{"compound": "an S vacancy with added H near the interface of amorphous HfO2 on monolayer WS2", "system": "1.5 Å into the monolayer WS2 from interface 1", "method": "TASK", "remark": "one site in one model; the passivant doesn't stay bonded at the defect; its depth differs with its charge; the same calculation in HSE06 missed its lab check", "CTL (+1/0) referenced to the VBM of single-layer WS2 [eV]": 1.34}